BaSCl in C2/m, #12
functional: HSE
average nearest-neighbor distance at the 4-coordinate Cl site: 3.092 Å